Crystal	Space group	System	Functional	Remark	Result
RuCo5Ni	Cm, monoclinic	-1.2% [010] uniaxial strain	DFT (PBE)	-	near-Fermi-level density of states (DOS, window half-width ≈ 0.2 eV) 1.408 states/eV per atom; spin polarisation near the Fermi level -42.18 %; max. atomic spin moment ms 1.797 μ_B; strain energy per atom 1.353 meV/atom; applied uniaxial stress (σ > 0 for tension) -3.332 GPa
ZrSnSe4	P2/m, monoclinic	-	DFT-LDA	doubtful: the k-mesh, or the interpolation on it, may be too coarse	near-Fermi-level density of states (DOS, window half-width ≈ 0.2 eV) 0.262 states/eV per atom
RuCuGa4	Pmmm, orthorhombic	(001) biaxial strain, ε = +1.5%	DFT (PBE)	-	near-Fermi-level density of states (DOS, window half-width ≈ 0.2 eV) 0.359 states/eV per atom
PdNi3	Pmmm	-	DFT (PBEsol)	-	near-Fermi-level density of states (DOS, window half-width ≈ 0.2 eV) 1.634 states/eV per atom; Fermi-surface average of vF 2.238 10⁵ m/s; spin polarisation near the Fermi level -79.85 %; max. atomic spin moment ms 0.773 μ_B
Ta3NbAl4	I4/mmm	on the lattice of Ta3NbRu4	DFT (PBEsol)	-	near-Fermi-level density of states (DOS, window half-width ≈ 0.2 eV) 0.683 states/eV per atom
ZrHfGe2Si2	C2, monoclinic	-	DFT (PBEsol)	-	near-Fermi-level density of states (DOS, window half-width ≈ 0.2 eV) 0.312 states/eV per atom
NbPdGe	P4/nmm, tetragonal	-	DFT-LDA	-	near-Fermi-level density of states (DOS, window half-width ≈ 0.2 eV) 0.666 states/eV per atom
Ti2NbAl5	Pmm2, orthorhombic	(100) biaxial strain, ε = -2%	DFT-LDA	-	near-Fermi-level density of states (DOS, window half-width ≈ 0.2 eV) 0.482 states/eV per atom